First-principles data

rhombohedral Zr3Fe8Co in R3m, no. 160 by DFT-r2SCAN -> Co local moment 2.04 μB
trigonal Tl3InCr2Cl9 in P-3m1, no. 164 by r2SCAN+U+rVV10 -> magnitude of the Cr spin magnetic moment with spin-orbit coupling 3.60 μB
monoclinic Sr4Sn4O11 in Pm, no. 6 by DFT-r2SCAN -> dE_g/dP 63.2 meV/GPa, theoretical volume deformation potential of the band gap a_V -8.22 eV, theoretical volume deformation potential of the minimum direct band gap -7.31 eV, bulk modulus (K) 130 GPa
cubic TiCoCuGa in F-43m, no. 216 by DFT-r2SCAN -> mean local plus induced spin moment per Co atom 1.14 μB